| Crystal | Symmetry | Case | Functional | Remark | Result |
|---|---|---|---|---|---|
| amorphous Nb2O5 | - | reaction Nb-O + H2 → Nb-H + H-O of one molecule with one Nb-O bond, at one 2 Å bond picked as typical, with the attacked Nb bonded to 6 O, and the leaving O to 2 Nb at an angle of 163° to the bond, at the transition state | r2SCAN+rVV10 | a learned potential made the glass; reducing the cations instead may be far more favourable; the attacked bond doesn't fully break; a higher saddle may lie on the way | attacked-Nb Bader charge 2.73 e; partial charge (Bader) on the leaving O -1.20 e; Bader effective charge of the attacking H atom from the molecule -0.39 e; QTAIM charge of the transferred H atom 0.52 e |
| reaction (EtCp)* → cyclo[C(CH2CH2)CHCHCHCH]* + H* on Al/Ru-terminated RuAl(110) | - | - | r2SCAN+rVV10//rev-vdW-DF2 | not checked against measurements; the slab's lower magnetic state isn't used | ΔEr (each adsorbed species calculated separately) -0.39 eV |
| interstitial C in the Ti(0001) subsurface | - | 1.9 × 10¹⁴ C atoms/cm², most stable position down to a depth of 2.15 Å | rev-vdW-DF2 | magnetic, but relaxed without spin | lowest of the three vibrational frequencies of C (host atoms fixed) 579 cm^-1; frequency ν of the second stiffest of the three localized C modes with the host held fixed 580 cm^-1; C vibrational frequency (highest of three modes, frozen lattice) 620 cm^-1 |
| YAl2 | Fd-3m | V_Al–N_i | RPBE + defect scattering theory | not checked against measurements | dilute-limit defect resistivity per at.% 54.9 μΩ cm per at.% |